With DFT-r2SCAN, we obtain for ZrIr2 on 6H-SiC(0001) an interface energy of 1.22 J/m².

With DFT-r2SCAN, we obtain for 3C-SiC(100) contacted by ZrCu$_5$ an interface energy of 1.68 J/m².

Calculations on Nb2AlC on InGaAs2(001) with DFT-r2SCAN yield an interface energy of 0.65 J/m².

Calculations on c-BN(001) contacted by ZrNi$_3$ with DFT-r2SCAN yield an interface energy of 3.34 J/m².

With DFT-r2SCAN, we obtain for BeTe(001) contacted by CoAl an interface energy of 1.12 J/m².

With DFT-r2SCAN, we obtain for InGaP$_2$(110) contacted by CoAl an interface energy of 1.32 J/m².

With DFT-r2SCAN, we obtain for 3C-SiC(110) contacted by TiNi$_3$ an interface energy of 2.05 J/m².

With DFT-r2SCAN, we obtain for Si(100) contacted by ScRu an interface energy of -0.49 J/m².

Calculations on Si(111) contacted by NiP with DFT-r2SCAN yield an interface energy of 1.02 J/m².

Calculations on ZrGe on c-BN(001) with DFT-r2SCAN yield an interface energy of 2.34 J/m².

With DFT-r2SCAN, we obtain for H-terminated diamond(100) contacted by LaSn$_3$ an interface energy of 0.65 J/m².

With DFT-r2SCAN, we obtain for β-Ga$_2$O$_3$($\bar{2}$01) contacted by Ca$_5$Au$_2$ an interface energy of -4.86 J/m².

Calculations on AlN(0001) contacted by ErPt$_2$ with DFT-r2SCAN yield an interface energy of 1.57 J/m².

Calculations on Pd on Ge(111) with DFT-r2SCAN yield an interface energy of -3.21 J/m².

Calculations on AlN(000$\bar{1}$) contacted by PtSb with DFT-r2SCAN yield an interface energy of 2.09 J/m².

With DFT-r2SCAN, we obtain for Ta on H-terminated diamond(001) an interface energy of 2.86 J/m².

With DFT-r2SCAN, we obtain for V2Ga5 on GaSb(001) an interface energy of 1.13 J/m².

With DFT-r2SCAN, we obtain for ScRh3 on GaN(000-1) an interface energy of 0.69 J/m².

Calculations on Si(100) contacted by Y$_5$Si$_3$, with interfacial Sn with DFT-r2SCAN yield an interface energy of 0.22 J/m².

Calculations on CdS(0001) contacted by Be with DFT-r2SCAN yield an interface energy of 0.91 J/m².

Calculations on α-Ga$_2$O$_3$(11$\bar{2}$0) contacted by IrGa with DFT-r2SCAN yield an interface energy of 1.17 J/m².

Calculations on ZnO(000$\bar{1}$) contacted by LaRu$_2$ with DFT-r2SCAN yield an interface energy of -4.23 J/m².

With DFT-r2SCAN, we obtain for O-terminated diamond(111) contacted by NiAs an interface energy of -1.63 J/m².

Calculations on BeTe(110) contacted by TiNi$_2$Ga with DFT-r2SCAN yield an interface energy of 0.45 J/m².